hybrid DFT (HSE06) predicts that hexagonal TaSnSe2 (No. 187) (under uniaxial strain of -2.25% in the [1-100] direction) (remark: without LO-TO splitting) has a top optical phonon of 294 cm-1.